First-principles data

| Formula | System | Functional | Remark | Ru 3d5/2 core-level shift with respect to the substrate line [eV] | Ru 3d5/2 core-level shift excluding final-state screening, relative to the same line of the substrate [eV] | Ru 3d5/2 core-level shift from the substrate line (final-state part only) [eV] |
|---|---|---|---|---|---|---|
| pristine RuAl(110) | surface Ru atom (bonded to 6 Al and 4 Ru, and to 2 Cl and Mo of the adsorbate; 0.4 Å above the adsorbate-free surface's top heavy atom) beside intact adsorbed MoOCl4, at a coverage of 1.00/nm² | r2SCAN ΔSCF on r2SCAN+rVV10 geometries | its lab check passed, but had no case like this; at best metastable, as a reacted form is lower | 0.55 | 0.75 | -0.20 |